formula; case; theory; remark; result
S replacing Al at the coincidence interface between Al3Sc(111) and Ru(0001); one solute atom per 0.87 nm², matched at 3:13 surface cells, rotated by 16.1°, Ru strained by 2.7% and 2.7%; r²SCAN; "not checked against measurements; an idealized interface, with no sites tried inside the Ru; the two sides sheared, so it depends on the coverage; the conductor would break within itself first"; free-surface segregation energy from a substitutional site in bulk Al3Sc (negative if bound) (solute on the Al3Sc fracture surface) -1.90 eV
P substituting for Sc at the coincidence interface of Al3Sc(111) with N-terminated WC-type TaN(0001); one solute atom per 0.87 nm², matched at 1:4 surface cells, rotated by 0°, TaN strained by -1.6% and -1.6%; r²SCAN; "not checked against measurements; an idealized interface, with no sites tried inside the TaN; the conductor would break within itself first; the fracture surfaces are metastable"; free-surface segregation energy from a substitutional site in bulk Al3Sc (negative if bound) (solute on the Al3Sc fracture surface) -1.15 eV
Al substituting for Sc at the coincidence interface of Al3Sc(111) with Ti(0001); one antisite atom per 0.87 nm², matched at 1:4 surface cells, rotated by 0°, Ti strained by -1.6% and -1.6%; r²SCAN; "not checked against measurements; an idealized interface, with no sites tried inside the Ti; the conductor would break within itself first"; free-surface segregation energy from a substitutional site in bulk Al3Sc (negative if bound) (antisite atom on the Ti fracture surface) -0.12 eV